Calculations on orthorhombic mercuric oxide (+1.5% strain along [100], no Poisson relaxation) with rev-vdW-DF2 yield a lowest zone-center optical phonon frequency (negative if imaginary) of 37.06 1/cm.
Calculations on Al₃Cu₄ (I4/mmm, #139) with GGA-PBEsol yield a lowest zone-center optical phonon frequency (negative if imaginary) of 121.5 1/cm.